DFT results

Within r2SCAN, HfBaK2O4 in P2/c is found to have a net magnetic moment of 0.00 μB/atom.
Within r2SCAN, ZrUTe8 in P4/mcc (remark: the magnetic order is undecided) is found to have a net magnetic moment of 0.20 μB/atom.
Within r2SCAN, Be3H4ClF in P1 is found to have a net magnetic moment of 0.00 μB/atom.
rubidium tetrafluoroborate in I-4 was studied in r2SCAN+rVV10, where its net magnetic moment equals 0.00 μB/atom.
LiH6AsO6 in P21 was studied in r2SCAN+rVV10, where its net magnetic moment equals 0.00 μB/atom.
Ba2OClF in Cmme was studied in r2SCAN+rVV10, where its net magnetic moment equals 0.00 μB/atom.
Within r2SCAN, MoTiLaSrO6 in P21 is found to have a net magnetic moment of 0.00 μB/atom.
Within r2SCAN, Al2MgLa2Ca in C2/m is found to have a net magnetic moment of 0.00 μB/atom.